First-principles data

K2CaMgAs2 (space group P-4m2); DFT-PBEsol; formation energy: -0.76 eV per atom
AlIn6P4As3 (space group R3m); PET-OMat-S (machine-learned potential); formation energy: -0.26 eV per atom
double perovskite YBa2SbO6 (space group Fm-3m); TPSS; formation energy: -2.80 eV per atom
Rh2Cd3AuZn6 (space group I4mm); r²SCAN+SOC; formation energy: -0.17 eV per atom
sodium bismuth sulfide (NaBiS2) (space group I4_1/amd); DFT-r2SCAN; formation energy: -0.88 eV per atom
ordered ZrS0.5Se1.5 (space group P-3m1); DFT-r2SCAN (remark: doubtful: it includes the strain energy of another functional's geometry); formation energy: -1.64 eV per atom
TaMoW8 (space group P-1); BEEF-vdW; formation energy: -0.05 eV per atom
ordered Ba0.5Sr0.5Ga2O4 (space group P-31m); MACE-MPA-0 (machine-learned potential); formation energy: -2.38 eV per atom
TaW5Ti2 (space group I4/mmm); PET-OMat-S (machine-learned potential); formation energy: -0.02 eV per atom
Lu4S3O4 (space group Amm2); DFT-HSE06 (remark: doubtful: it includes the strain energy of another functional's geometry); formation energy: -2.98 eV per atom
Al5Hf (space group Cmmm); LAK (remark: doubtful: it includes the strain energy of another functional's geometry); formation energy: -0.20 eV per atom
ordered Mg0.5Zn0.5S0.25Se0.75 (space group R3m); DFT-r2SCAN; formation energy: -1.16 eV per atom
ordered Mg0.5Cd0.5SnSb2 (space group I-4); DFT-PBEsol; formation energy: -0.05 eV per atom
Bi3SbSe2Te4 (space group R3m); WC (remark: doubtful: it includes the strain energy of another functional's geometry); formation energy: -0.23 eV per atom
YSeO (space group Cmce); DFT-HSE06; formation energy: -2.70 eV per atom
MoBaF6 (space group R-3m); optB86b-vdW (remark: doubtful: it includes the strain energy of another functional's geometry); formation energy: -3.15 eV per atom
CsRb4ICl4 (space group Imm2); r²SCAN+D3(BJ)-ATM; formation energy: -2.19 eV per atom
ordered Sn0.75Si0.25O2 (space group P3); DFT (LDA) (remark: doubtful: it includes the strain energy of another functional's geometry); formation energy: -1.87 eV per atom
Mg4Se7O (space group R3); DFT (LDA) (remark: doubtful: it includes the strain energy of another functional's geometry); formation energy: -0.96 eV per atom
TiSnPtSe6 (space group P3m1); HSE06+D3(BJ); formation energy: -0.70 eV per atom
TiHf2In (space group P4/mmm); PET-MAD-S 1.6 (machine-learned potential); formation energy: -0.14 eV per atom
ordered Sn0.5Si0.5PbO4 (space group Cmmm); DFT (LDA); formation energy: -1.72 eV per atom
Ti2SSeTe2 (space group P3m1); r²SCAN+rVV10; formation energy: -1.15 eV per atom
ZrVGe (space group P4/nmm); DFT-HSE06; formation energy: -0.82 eV per atom